DFT results

[DFT (PBEsol)] (112̄0)-oriented alpha-molybdenum diboride surface in P6/mmm, hexagonal, d_slab = 6.0 Å: work function = 5.36 eV
[DFT (PBEsol)] NiAl₃ (nickel trialuminide) in P2₁/m, monoclinic, (010) facet, d_slab = 8.6 Å: work function = 4.28 eV
[DFT (PBE)] ScN (scandium mononitride) in I4/mmm, tetragonal, C-on-N substitution, (001)-oriented, in-plane biaxial strain of -3%, 1 of 16 sites doped: lattice constant a = 3.094 Å, lattice constant c = 4.627 Å, mean distance from the doped site to its 6 nearest neighbours = 2.242 Å, change in volume per atom = 0.557 %
[DFT (PBE)] Ta (tantalum metal) in Im3̄m, cubic: density of states within about 0.4 eV of the Fermi level = 1.319 states/eV per atom, shear modulus (Hill average) = 68.05 GPa, Young's modulus (Hill average) = 183.0 GPa, elastic constant C11 = 270.5 GPa, elastic constant C12 = 158.6 GPa, elastic constant C44 = 77.58 GPa; vs expt.: shear modulus 69 GPa (annealed), Young's modulus 186.33 GPa (bcc), C11 266.32 GPa (bcc), C12 157.4 GPa (single crystal, 300 K, adiabatic), C44 81.8 GPa (single crystal, 298 K)
[r2SCAN+D3(BJ)] ZrTiP₂Cl₂, sheet (remark: doubtful): ionization energy = 6.77 eV
[PET-OMat-S (machine-learned potential)] TiCo₆Si₅Ge in P6̄m2, hexagonal: transverse speed of sound in a polycrystal = 4.378 km/s, elastic Debye temperature = 632.1 K
[DFT-LDA] VSn4S10 in C2/m, sheet, 2 layers: largest spin moment on one atom = 0.959 μB
[DFT (PBEsol)] MgCdGe₂As₄ in I4̄, tetragonal, neutral Ge antisite on the Mg site, pure-element reservoirs, 32-atom supercell (remark: doubtful: it includes the strain energy of another functional's geometry): formation energy = 1.80 eV
[HSE06@PBE] Bi3SbSe3Te3 in Cm: calculated band gap = 0.62 eV
[DFT (PBE)] tantalum niobium oxide TaNbO₅ in P2₁/m, monoclinic, (010) facet, d_slab = 3.8 Å: electron affinity = 3.98 eV
[DFT (r2SCAN)] tantalum molybdenum tungsten oxide Ta₂MoWO₁₁ in R3m, rhombohedral (remark: doubtful: it includes the strain energy of another functional's geometry): formation energy = -2.62 eV per atom
[SevenNet-0 (machine-learned potential)] (101̄1)-oriented intermetallic LaAl₂Pb₂ surface in P3̄m1, trigonal, d_slab = 3.6 Å: surface energy = 0.59 J/m²
[DFT (PBE)] rock-salt lanthanum arsenide in Fm3̄m, cubic, neutral O at an interstitial site, supercell of 32 atoms: density of states within about 0.4 eV of the Fermi level = 0.130 states/eV per atom
[rSCAN] NbP (niobium phosphide) in I4₁md, tetragonal, (110) facet, d_slab = 7.0 Å: work function = 3.99 eV
[DFT (PBEsol)] palladium phosphide Pd₃P, (010) film, approximately 7 Å thick, with Au on the outermost Pd sites: density of states within about 0.2 eV of the Fermi level = 0.377 states/eV per atom
[DFT (PBEsol)] orthorhombic tridymite (silicon dioxide) in C222₁, orthorhombic, (110) facet, d_slab = 4.4 Å (remark: doubtful: it includes the strain energy of another functional's geometry): surface energy = 0.53 J/m²; vs expt.: SiO2 (amorphous): mean surface energy 0.259 J/m² (296 K, surface enthalpy, dried precipitated silica gel, heat of solution calorimetry)